Computed values

PBEsol on HSE06 geometries run on wurtzite GaN, vacancy–H complex (V_Ga–H_i), charge +1, spin 3/2, about Cs symmetry, nucleus: Ga with 4 N at 1.93 to 1.95 Å, 1.95 Å from the atom with the most spin, mean of 2 alike (remark: a state with opposed spins is lower; the ground state is unsure) finished: nuclear quadrupole coupling constant (NQCC) of gallium-69 = 8.01 MHz, ∫(ρ↑ − ρ↓) dV over the atom's Voronoi cell = 0.001 electrons